Computed values

Q: What does PET-OMat-S (machine-learned potential) give for CrMn2Cu (space group No. 225)?
A: The atomic volume is 12 A^3/atom.

Q: What does M11-L give for PtCuAl3 (space group No. 44)?
A: The calculated bandgap energy is 0.0 eV.

Q: What does PBEsol give for In2AlBN4 (space group No. 6)?
A: The calculated bandgap energy is 0.9 eV.

Q: What does r²SCAN+rVV10 give for C9H5N (space group No. 2)?
A: The calculated bandgap energy is 3.1 eV.